First-principles data

## MoN [Pnma], helium hopping between interstitial positions, [010] direction (fastest transport), He partial pressure 1 bar, extrapolated from infinite dilution, compounds not considered
r2SCAN+rVV10 + harmonic transition-state theory on rescaled r2SCAN geometries and vibrations results
remark: not checked against measurements; the defect's cell may have distorted, which slightly raises its energy
log₁₀ of the permeability Φ (atoms m⁻¹ s⁻¹) at 100 °C: -56.8
log₁₀ of the permeability Φ (atoms m⁻¹ s⁻¹) at 400 °C: -24.6
log₁₀ of the permeability Φ (atoms m⁻¹ s⁻¹) at 800 °C: -9.6